{"formula": "BaAuZn2Ge", "sg": "I4mm", "xc": "Eliashberg theory (on r2SCAN's linear response, with PBEsol's spin-orbit correction)", "product of λ and the phonons' mean square energy in r2SCAN, with any correction for spin-orbit coupling [meV²]": 60, "logarithmic mean energy of the phonons that couple [meV]": 9.0}